DFT results

At the DFT-r2SCAN level, Sr2IrZn3Ga4 (P-4m2) shows a hyperbolic window width of 0.00 eV and an average interband ε₂ between 800 and 2500 nm of 38.